Computed values

- hydroxylated monoclinic HfO2(001), with 7.6 bridging OH per nm², surface Hf atom (bonded to 6 O; 1.6 Å below the adsorbate-free surface's top heavy atom) beside the adsorbed product of the step O-H* + (O)2Hf(NMe2)2* → (O)3Hf(NMe2)* + HNMe2 (earlier: Hf(NMe2)4 binds at O-H and loses NMe2 as HNMe2, then the grafted group loses NMe2 as HNMe2 to another O-H), coverage 0.95 per nm²: PBEsol ΔSCF on r2SCAN+rVV10 geometries (remark: its lab check passed, but had no case like this; its calibration, in a metal, may not carry over; the product may have lower forms; less sure for a transition metal in a compound) E_B(Hf 4f7/2) (adsorbate-free surface E_vac = 0, calibrated to one experimental line) 21.02 eV
- amorphous Si3N4 surface with F and NH densities of 4.3 and 4.3 nm⁻², respectively, Hf atom (bonded to 4 N, and to N of the surface) of intact adsorbed Hf(NMe2)4, coverage 0.86 × 10¹⁴ cm⁻²: HSE06 ΔSCF on r2SCAN+rVV10 geometries (remark: its lab check passed, but had no case like this; one small patch, and a learned potential made the glass; the surface is metastable, as it has a lower form; its calibration, in a metal, may not carry over; less sure for a transition metal in a compound) E_B(Hf 4f7/2) (adsorbate-free surface E_vac = 0, calibrated to one experimental line) 20.72 eV